First-principles data

In experiments on Sn (β (white, body-centred tetragonal), I41/amd), the density is 7.29 g/cm³.
Q: What does DFT-PBE give for Sn [P43212]?
A: The density ρ is 6.222 g/cm³, the average nearest-neighbor distance is 2.914 Å, the lattice parameter along the a axis is 6.883 Å, the c-axis length is 8.025 Å and the ⟨d⟩ from the Sn site to its 4 NNs is 2.927 Å.

Q: What does DFT (LDA) give for Pb₃SiS₈ [R3̄m]?
A: The density ρ is 5.395 g/cm³, the average nearest-neighbor distance is 2.459 Å, the lattice parameter along the a axis is 7.587 Å, the c-axis length is 16.79 Å and the ⟨d⟩ from the Pb site to its 6 NNs is 2.667 Å.

Experimentally, As2O5 (amorphous) has a density of 4.32 g/cm³ (298 K).
Q: What does DFT-PBEsol give for As₂O₅ [Fdd2]?
A: The density ρ is 3.525 g/cm³, the average nearest-neighbor distance is 1.683 Å, the lattice parameter along the a axis is 8.615 Å, the lattice constant b is 17.75 Å, the c-axis length is 5.666 Å and the ⟨d⟩ from the As site to its 4 NNs is 1.733 Å.

Q: What does DFT-PBE give for Cs₂FBr [R3̄m]?
A: The density ρ is 3.975 g/cm³, the average nearest-neighbor distance is 3.272 Å, the lattice parameter along the a axis is 4.702 Å, the c-axis length is 23.87 Å and the ⟨d⟩ from the F site to its 6 NNs is 3.166 Å.